ZrBi [P2₁3], neutral Bi vacancy (VBi), Zr-rich limit, 32-atom supercell | r2SCAN | formation enthalpy: 1.73 eV
Au₃TaSe₄ [P-43m], neutral antisite Se on the Au sublattice (SeAu), 32-atom simulation cell, with respect to the elemental phases | PBEsol | formation enthalpy: 2.55 eV
Ti2Cu3Al [P63/mmc], neutral Al-on-Ti antisite, 36-atom cell, from the pure elements | LDA (remark: doubtful: it includes the strain energy of another functional's geometry) | formation enthalpy: -0.30 eV
Ba₂Sr₃Ca₄ [C2/m], neutral Ba interstitial (Baᵢ), 36-atom simulation cell, with respect to the elemental phases | PBEsol | formation enthalpy: 1.40 eV
Sn₂GeS₂Se₄ [P3m1], neutral F in an interstitial position (Fᵢ), 36-atom simulation cell, with respect to the elemental phases | optB86b-vdW (remark: doubtful: it includes the strain energy of another functional's geometry) | formation enthalpy: -2.28 eV
HfTaNbC₃ [P4mm], neutral C vacancy (VC) (next to 4 Nb and 2 Ta), 48-atom simulation cell, with respect to the elemental phases | HSE06 (remark: doubtful: it includes the strain energy of another functional's geometry) | formation enthalpy: 0.23 eV
MgCdZnO₃ [P6₃mc], neutral antisite Zn on the Mg sublattice (ZnMg), 48-atom simulation cell, with respect to the elemental phases | r2SCAN+rVV10 | formation enthalpy: 2.44 eV
HgZn₄S₂Te₃ [R3m], neutral S vacancy (VS) (site 2 of 2), 40-atom simulation cell, with respect to the elemental phases | LDA (remark: doubtful: it includes the strain energy of another functional's geometry) | formation enthalpy: 4.03 eV